Calculated properties

2H-SnS₂ (space group P-3m1, #164), 2D slab, 2-layer by PBE+D3 → ionization potential (IP) 7.02 eV; vs measured: SnS2 (P-3m1): ionisation energy 6.44 eV (single crystal, 300 K, slight surface contamination, possible band bending, XPS)
WO2, (110) film, about 10 Å thick, with Se for the outermost O by LDA → density of electronic states g(E) within roughly 0.2 eV on either side of the Fermi level 0.408 states/eV per atom